Simulation summary

elementary step Si3H8* + Cl* → SiH3SiH2SiH2* + HCl* on C49-phase TiSi2(021) with Si termination (axis order a < c < b)
functional: optB88-vdW//rev-vdW-DF2
remark: not checked against measurements; an adsorbate has partly split
ΔrE for separately adsorbed species: 0.79 eV

the reaction SiHCl* → SiH* + Cl* on Si-terminated IrSi(011) (axes b < a < c)
functional: rev-vdW-DF2
remark: this method missed its lab check; no saddle, as the path falls straight to the products
maximum energy along the proposed reaction path, relative to the adsorbed reactant: 0.27 eV